DFT results

C₁₈H₂₀N₂NiO₄ (P1̄)
functional: r2SCAN+rVV10
shear modulus: 5.6 GPa
Young's modulus: 14.9 GPa
Poisson ratio: 0.33
density: 1.69 g/cm³
hydrostatic bulk modulus: 13.6 GPa
universal anisotropy index: 3.7